DFT-PBEsol predicts that monoclinic SrO₂ in C2/c, monoclinic (P = 7.5 GPa) has a theoretical band gap of 2.68 eV.
BLYP predicts that NbRh7 in Fm-3m has a theoretical band gap of 0.00 eV.
optB88-vdW gives orthorhombic Pb₄SeS₂Te in Cmmm, orthorhombic a theoretical band gap of 0.19 eV.
DFT-PBEsol predicts that tetragonal Ge₃SnSeTe₃ in P4/mmm, tetragonal has a theoretical band gap of 0.00 eV.
DFT (r2SCAN) predicts that tetragonal Nb₇Au in P4/mmm, tetragonal (P = 16 GPa) has a theoretical band gap of 0.00 eV.
DFT (LDA) predicts that rhombohedral InAlN₂ in R3̄m, rhombohedral (P = 5 GPa) has a theoretical band gap of 1.96 eV. As measured, Al0.5In0.5N (alloy, wurtzite, P63mc) has an optical gap of 2.56 eV (film, sputtered on sapphire, degenerate n-type 10^20-10^21 cm-3, Burstein-Moss shifted).
DFT-PBEsol predicts that CuHfN2 in P3m1 has a theoretical band gap of 0.00 eV.
optB86b-vdW gives tetragonal ZrTa₂W₃ in P4/mmm, tetragonal a theoretical band gap of 0.00 eV.
hybrid DFT (HSE06) predicts that tetragonal InGa₂AlP₄ in P4̄2m, tetragonal has a theoretical band gap of 2.25 eV.
DFT-PBEsol gives orthorhombic V₃Cr₂W₇ in Immm, orthorhombic (+3.6% biaxial (100) strain at constant perpendicular cell length) a theoretical band gap of 0.00 eV.
HSE06+D3 predicts that trigonal Zr₃S₄Se₂ in P31m, trigonal has a theoretical band gap of 1.52 eV.
PBE0-1/3 predicts that trigonal KNaZn₂As₂ in P3̄m1, trigonal has a theoretical band gap of 2.48 eV.